DFT results

Within r2SCAN, CsTaO3 (Pm-3m) is found to have an electron band mass of 0.43 mₑ.
Nb₃TeBr₇ (P3m1) was studied in TASK, where its electron band mass equals 2.06 mₑ.
Within r2SCAN, Pb₂BiNbO₆ (C2/m) is found to have an electron band mass of 0.46 mₑ.
C₂₂H₁₂S₄ (P1̄) was studied in r2SCAN+D3(BJ) (remark: doubtful: the cell isn't fully relaxed), where its electron band mass equals 3.48 mₑ.
Within SOGGA, triclinic rubrene (C₄₂H₂₈) (remark: doubtful) is found to have an electron band mass of 5.49 mₑ.
Within LDA, TiSiC₂ (P6₃mc) is found to have an electron band mass of 0.35 mₑ.
ZrTiO4 (P2/c) (-1% biaxial strain in the (010) plane) was studied in PBEsol, where its electron band mass equals 1.81 mₑ.
Within HSE06, Sr₂AuAsO₆ (C2/m) is found to have an electron band mass of 2.60 mₑ.
Within vdW-DF-C09, ScSn₂TaO₆ (Fm3̄m) is found to have an electron band mass of 0.25 mₑ.
Within PBEsol+D3(BJ), KIn₃As₂Se₂ (P4̄m2) (remark: doubtful: the gap is so narrow that the bands may be inverted) is found to have an electron band mass of 0.06 mₑ.
Within AM05, Ti₃Si₅C₈ (P3m1) is found to have an electron band mass of 0.68 mₑ.
Within GLLB-SC, SrCaMgPAs (Cmc2₁) (ε_biax = +3.6% in the (100) plane) (remark: doubtful) is found to have an electron band mass of 0.23 mₑ.
Within r2SCAN, YLuH2O2S2 (Pm) is found to have an electron band mass of 1.34 mₑ.
Within PBEsol, CdZn₅Se₄Te₂ (P31m) is found to have an electron band mass of 0.09 mₑ.
CO₂ (P4₂/mnm) was studied in rev-vdW-DF2, where its electron band mass equals 0.73 mₑ.
C₃H₉ClSi (P2₁/m) (under an applied pressure of 8 GPa) was studied in LDA, where its electron band mass equals 1.12 mₑ.